Computed values

According to r2SCAN, Ca₅RhPd₄ (space group P4/mmm, tetragonal) has a Ca 3d projected DOS at the Fermi level (states/eV per Ca atom) of 0.24, a Rh 4d projected DOS at the Fermi level (states/eV per Rh atom) of 0.42 and a Pd 4d projected DOS at the Fermi level (states/eV per Pd atom) of 0.12. At the r2SCAN level, CaIr₂Al₄ (space group Pnma, orthorhombic) shows a calculated band-gap energy (incl. SOC) of 0.00 eV. At the r2SCAN level, HfAs2 (space group I4/mcm) shows a distance between nearest arsenic atoms of 2.40 Å and a closest Hf–As contact distance of 2.81 Å. According to r2SCAN, NaTlRaO₃ (space group C2/c, monoclinic) has a mean Bader atomic volume of sodium of 8.3 Å3, a mean Bader atomic volume of thallium of 18.1 Å3, a mean Bader atomic volume of radium of 27.5 Å3 and a mean Bader atomic volume of oxygen of 16.0 Å3. At the r2SCAN level, Pd3Pt3Cu2 (space group Pmmm) shows a volume-normalized absorption cross section of a small nanosphere in water (400–700 nm) of 14 μm²/μm³ and a volume-normalized absorption cross section of a small nanosphere in water (700–1350 nm) of 2.8 μm²/μm³. According to r2SCAN, MgIrSn (space group P4/nmm) has an optical reflectivity R at 450 nm of 42 %, an optical reflectivity R at 550 nm of 46 %, an optical reflectivity R at 633 nm of 51 % and an optical reflectivity R at 650 nm of 51 %. At the HSE06 level, Cs₂TeF₆ (space group P6₃mc, hexagonal) shows a calculated E_gap of 5.72 eV. According to r2SCAN+rVV10, Tl2HgGeSe4 (space group I-42m) has a V_zz at the Se nucleus of 26.4 ×10²¹ V/m² and a Se quadrupolar asymmetry parameter η_Q of 0.78. At the HSE06 level, Rb2Hg3Te4 (space group Pbcn) shows a calculated minimum vertical gap between the valence and conduction bands of 1.87 eV, a calculated band-gap energy (incl. SOC) of 1.67 eV and a calculated direct band gap with SOC of 1.67 eV. At the r2SCAN level, RbHgBeF6 (space group C2) shows a Rb 4p electron count per atom (filled states) of 6.0, a VBM-referenced center of mass of the occupied Rb 4p partial DOS of -7.08 eV, a Hg 5d electron count per atom (filled states) of 9.5, a VBM-referenced center of mass of the occupied Hg 5d partial DOS of -4.88 eV, a F 2p electron count per atom (filled states) of 5.6 and a VBM-referenced center of mass of the occupied F 2p partial DOS of -2.18 eV. According to r2SCAN+rVV10, Ag₂CdCl₆ (space group P2₁/c, monoclinic) has a magnetization M of 0.00 μB per atom. According to r2SCAN, MgIn6Sn5 (space group Cmmm) has a mean Bader atomic volume of magnesium of 8.9 Å3, a mean Bader atomic volume of indium of 26.5 Å3 and a mean Bader atomic volume of tin of 29.3 Å3. According to r2SCAN, Mg₅In₂Sn₂ (space group C2/m, monoclinic) has a formation enthalpy of -0.09 eV/atom. At the r2SCAN+U level, Cu₂CoSeO₆ (space group C2/c, monoclinic) shows a formation enthalpy of -0.81 eV/atom. At the r2SCAN level, Mg4CuZn (space group I422) shows a colour parameter L* of 93, a redness (a*) of 0.00, a colour coordinate b* of 2 and a chroma in the CIE L*a*b* colour space of 2. According to r2SCAN, Tl2Mo7O22 (space group C2/c) has a formation enthalpy of -1.99 eV/atom.